PBEsol on r2SCAN+rVV10 geometries run on cubic HfO2 (111) slab model (space group P-43m, 5 cation layers, no substrate), clean surface, symmetry-constrained (remark: not checked against measurements) finished: ΔE_bulk of the parent phase relative to the m-phase (P21/c) = 155.8 meV per cation
HSE06 on r2SCAN+rVV10 geometries run on freestanding Hf0.5Zr0.5O2 membrane with (101) faces and 7 cation layers, derived from the polar oIII polymorph (Pca2_1), polar axis along c, alternating Hf and Zr planes, clean surfaces (remark: not checked against measurements) finished: ΔE_bulk of the parent phase relative to the m-phase (P21/c) = 66.5 meV per cation, vacuum level difference between the polar faces (positive minus negative) = -2.03 eV
LDA on r2SCAN+rVV10 geometries run on a free-standing (101) film of 7 cation layers cut from non-polar orthorhombic (Pbcn) ZrO2, indexed on a 5.0 × 5.6 × 5.2 Å cell, bare (remark: not checked against measurements) finished: ΔE_bulk of the parent phase relative to the m-phase (P21/c) = 198.1 meV per cation